Calculated properties

compound  system  method  remark  r(Ga-H) at charge 0 [angstrom]  ωe of the Ga-H stretch, charge state 0 [1/cm]  anharmonic ν̃(Ga–H) stretch, charge state 0 [1/cm]  harmonic Ga-D bond-stretching wavenumber, charge state q = 0 [1/cm]  anharmonic Ga-D stretching frequency, charge state 0 [1/cm]
Ga dangling bond (backed by three As) with added H near the interface of HfO2 on GaAs(110)  0.9 Å inside GaAs from interface 1, the top GaAs (110) surface capped by HfO2  DFT-r2SCAN  one site in one model; this method missed its lab check  1.561  1909  1846  1360  1328